V7Cr6 (R-3m) was studied in r²SCAN, where its E_form equals 0.16 eV atom⁻¹.

cubic Fe4 Ga1 In3 Ir8 (Pm-3m) was studied in r2SCAN-L (remark: doubtful: it includes the strain energy of another functional's geometry), where its E_form equals -0.09 eV atom⁻¹.

tetragonal Pb4 S1 Sn1 Te4 (I4/mmm) was studied in HSE, where its E_form equals -0.40 eV atom⁻¹.

Within GGA-PBEsol, tetragonal Co2 Ta1 (I41/amd) is found to have an E_form of -0.26 eV atom⁻¹.

orthorhombic C1 P1 Zr3 (Cmcm) was studied in r2SCAN+SOC, where its E_form equals -1.21 eV atom⁻¹.

Within SevenNet-l3i5 (machine-learned potential), trigonal As1 N5 Sc6 (P31m) is found to have an E_form of -1.54 eV atom⁻¹.

monoclinic Ba2 Mg1 S4 Sr1 (P2/m) was studied in GGA-PBEsol, where its E_form equals -1.88 eV atom⁻¹.

Within PET-OMat-S (machine-learned potential), orthorhombic Pt3 Zn7 (Amm2) is found to have an E_form of -0.36 eV atom⁻¹.

Within MS2, ZrPd2Co (P4/mmm) is found to have an E_form of -0.58 eV atom⁻¹.

Within SOGGA, Sn2Cd3S3Se2 (R3m) (remark: doubtful: it includes the strain energy of another functional's geometry) is found to have an E_form of -0.35 eV atom⁻¹.

Within r2SCAN+rVV10, Cr2TaZrC4 (P2/m) (remark: not the ground state) is found to have an E_form of -0.40 eV atom⁻¹.

Within SevenNet-0 (machine-learned potential), orthorhombic Cu1 Ni1 Pd1 Sn1 (Pmmm) is found to have an E_form of -0.26 eV atom⁻¹.

rhombohedral Al5 Ga1 In1 P7 (R3m) was studied in HSE, where its E_form equals -0.63 eV atom⁻¹.

tetragonal Ge2 Pt7 V1 (I4/mmm) was studied in MACE-MPA-0 (machine-learned potential), where its E_form equals -0.44 eV atom⁻¹.

rhombohedral Cr1 F6 Mn1 (R-3) was studied in GGA-PBEsol, where its E_form equals -2.48 eV atom⁻¹.

C4H4AlI3N2 (P-1) was studied in r2SCAN+rVV10, where its E_form equals -0.34 eV atom⁻¹.